Calculations on monoclinic Ga2Cs2As2O [C2/m, no. 12] with PBEsol yield a frequency of the lowest Γ-point optical mode (negative values denote imaginary frequencies) of 50.35 1/cm.

Calculations on triclinic AgTiF6 [P-1, no. 2] (under biaxial strain of +1.5% in the (001) plane, other dimensions fixed) with BLYP yield a net spin moment of 0.12 μB per atom.

With r²SCAN, we obtain for tetragonal BiAgSr [I41md, no. 109] (pressure: 4 GPa) a volume strain εV of -7.846 %.

With MACE-MPA-0 (machine-learned potential), we obtain for trigonal In2LaGe2 [P-3m1, no. 164] an E_form of -0.38 eV/atom.

With r²SCAN, we obtain for RuNiCu [I4mm] a basal-plane resistivity due to electron-phonon scattering at room temperature of 16.70 uOhm cm, a 300 K lattice-scattering resistivity along c of 25.98 uOhm cm, a λe-ph of 0.495 and a 300 K electron mean free path of 3.905 nm.

Calculations on orthorhombic CuSb2 [Pnnm, no. 58] with r²SCAN yield an E_form of 0.09 eV/atom.

Calculations on cubic GaAuZr6 [Pm-3, no. 200] with rSCAN yield a cell volume per atom of 20.7 Å³/atom.

Calculations on CdHgZn2S4 [Amm2] with r²SCAN yield a direction-averaged hole mass mh (harmonic mean) of 0.320 m0.

Calculations on monoclinic IrNa4O4 [C2/m, no. 12] with HSE06 (remark: doubtful) yield a direction-averaged hole mass mh (harmonic mean) of 2.893 m0.

With r²SCAN, we obtain for hexagonal Cu3Si [P63/mmc, no. 194] a bulk resistivity at room temperature of 6.1 uOhm cm. In the lab, Cu3Si (phase not stated) shows a resistivity of 53 μΩ cm (film, 293 K).

Calculations on tetragonal AlPd2Hf [P4/mmm, no. 123] with PBEsol yield a ρ_calc of 11.13 g cm⁻³, a mean nearest-neighbour (NN) spacing of 2.677 Å, a unit cell dimension a of 2.980 Å, a lattice constant c of 7.023 Å and a shortest Pd nearest-neighbor distance of 2.606 Å.

Calculations on Mn3FeAl4 [P4/mmm] (+3% biaxial strain in the (110) plane) with PBEsol yield a net spin moment of 0.80 μB per atom.

Calculations on CaBeF4 [I41/a] (+1.8% shear strain between [110] and [001]) with HSE06 yield a theoretical direct band gap of 10.36 eV, an E_strain of 0.465 meV/atom and a τ of 0.753 GPa.

Calculations on orthorhombic ZnLiP [Cmc21, no. 36] with DD-r²SCANH yield a theoretical energy gap of 2.14 eV. Experiment gives ZnLiP (half-Heusler, F-43m) a band gap of 2.04 eV.

Calculations on hexagonal Ga2Au3Ba [P6/mmm, no. 191] with HSE06 yield a frequency of the lowest Γ-point optical mode (negative values denote imaginary frequencies) of 44.38 1/cm.

Calculations on tetragonal In6ZnSiN8 [P-42m, no. 111] with r²SCAN (remark: doubtful: the gap is so narrow that the bands may be inverted) yield a direction-averaged hole mass mh (harmonic mean) of 0.117 m0.

With r²SCAN, we obtain for tetragonal Ag2AuMg3 [P4/mmm, no. 123] a unit cell dimension a of 3.326 Å, a lattice constant c of 9.673 Å, a ρ_calc of 7.535 g cm⁻³ and a mean nearest-neighbour (NN) spacing of 2.841 Å.

With GAM, we obtain for monoclinic SnAg4In [C2/m, no. 12] (remark: doubtful: it relaxed to a cell whose proportions differ from the given one's by over 8%) a cell volume per atom of 20.9 Å³/atom.

With r²SCAN, we obtain for monoclinic SnPb5Te6 [C2/m, no. 12] a theoretical energy gap of 0.79 eV.

With PBEsol+DMFT, we obtain for MoNi2Al [P4/mmm] (+4.5% shear strain between [110] and [001]) a largest paramagnetic-state d-shell local moment at long times of 0.111 Bohr magnetons, a largest equal-time local magnetic moment of any d shell of 1.775 Bohr magnetons and a ratio of the quasiparticle effective mass to the band mass of 1.257.

Calculations on triclinic Sn2Li4Se3STe2 [P1, no. 1] with r²SCAN (remark: without LO-TO splitting) yield a maximum zone-center phonon frequency (no LO-TO splitting) of 375 1/cm.

Calculations on orthorhombic Ag5Cr [Cmmm, no. 65] with HSE06 yield an E_form of 0.05 eV/atom.

With PBEsol, we obtain for rhombohedral MgSrC2O6 [R-3, no. 148] a static εr of 9.2.

Calculations on orthorhombic Zn4Br7Cl [Fmm2, no. 42] with HSE06+D3(BJ) yield a theoretical energy gap of 4.31 eV.